Computed values

Formula  Space group  Method  Result
Ta2IrS6  #12  r2SCAN+rVV10  imaginary dielectric function ε2 (interband only) at 0.5 eV 11; imaginary dielectric function ε2 (interband only) at 0.75 eV 8.1; imaginary dielectric function ε2 (interband only) at 1 eV 3.4; imaginary dielectric function ε2 (interband only) at 1.25 eV 5.7; imaginary dielectric function ε2 (interband only) at 1.5 eV 5.7; imaginary dielectric function ε2 (interband only) at 2 eV 5.7
V5CrMn4  #123  r2SCAN  imaginary dielectric function ε2 (interband only) at 0.5 eV 53; imaginary dielectric function ε2 (interband only) at 0.75 eV 47; imaginary dielectric function ε2 (interband only) at 1 eV 31; imaginary dielectric function ε2 (interband only) at 1.25 eV 25; imaginary dielectric function ε2 (interband only) at 1.5 eV 21; imaginary dielectric function ε2 (interband only) at 2 eV 18
Cu3Sb2  #72  r2SCAN  imaginary dielectric function ε2 (interband only) at 3 eV 14; imaginary dielectric function ε2 (interband only) at 5 eV 6.1
WNi9Si2  #123  r2SCAN  imaginary dielectric function ε2 (interband only) at 0.5 eV 41; imaginary dielectric function ε2 (interband only) at 0.75 eV 51; imaginary dielectric function ε2 (interband only) at 1 eV 45; imaginary dielectric function ε2 (interband only) at 1.25 eV 46; imaginary dielectric function ε2 (interband only) at 1.5 eV 54; imaginary dielectric function ε2 (interband only) at 2 eV 32
ordered Ba0.5Sr0.5Zn  #123  r2SCAN  imaginary dielectric function ε2 (interband only) at 3 eV 3.4; imaginary dielectric function ε2 (interband only) at 5 eV 3.5
BaLaGa4  #71  r2SCAN  imaginary dielectric function ε2 (interband only) at 0.5 eV 37; imaginary dielectric function ε2 (interband only) at 0.75 eV 35; imaginary dielectric function ε2 (interband only) at 1 eV 23; imaginary dielectric function ε2 (interband only) at 1.25 eV 22; imaginary dielectric function ε2 (interband only) at 1.5 eV 19; imaginary dielectric function ε2 (interband only) at 2 eV 12
CoAlSi  #11  r2SCAN  imaginary dielectric function ε2 (interband only) at 0.5 eV 37; imaginary dielectric function ε2 (interband only) at 0.75 eV 23; imaginary dielectric function ε2 (interband only) at 1 eV 23; imaginary dielectric function ε2 (interband only) at 1.25 eV 20; imaginary dielectric function ε2 (interband only) at 1.5 eV 14; imaginary dielectric function ε2 (interband only) at 2 eV 12
hexagonal cuprous phosphide  -  r2SCAN  imaginary dielectric function ε2 (interband only) at 3 eV 17; imaginary dielectric function ε2 (interband only) at 5 eV 7.8